{"compound": "MgRhCo2C", "space_group": "Pmmm", "method": "r2SCAN meta-GGA", "DOS within ~0.4 eV of E_F [states/eV per atom]": 0.530, "spin polarisation in the vicinity of the Fermi level [%]": -12.97, "largest atomic spin magnetic moment [Bohr magnetons]": 1.270}
{"compound": "Ta3MoN2", "space_group": "P3m1", "system": "S substituting for N (next to 6 Ta), 1 in 8", "method": "HSE06 hybrid DFT", "DOS within ~0.4 eV of E_F [states/eV per atom]": 0.448}
{"compound": "KBa3Ru2O9", "space_group": "P-3m1", "system": "C substituting for O (5-fold site), 1 in 18", "method": "HSE06 hybrid DFT", "remark": "not the ground state", "DOS within ~0.4 eV of E_F [states/eV per atom]": 0.115, "spin polarisation in the vicinity of the Fermi level [%]": 92.94, "net magnetic moment of the simulation cell (spin only) [Bohr magnetons]": 8, "largest atomic spin magnetic moment [Bohr magnetons]": 1.549}
{"compound": "PuRu2Si2", "space_group": "I4/mmm", "system": "In(Si), 1/10 substitution", "method": "HSE06 hybrid DFT", "DOS within ~0.4 eV of E_F [states/eV per atom]": 0.402, "spin polarisation in the vicinity of the Fermi level [%]": 0.41, "net magnetic moment of the simulation cell (spin only) [Bohr magnetons]": 26.04, "largest atomic spin magnetic moment [Bohr magnetons]": 4.829}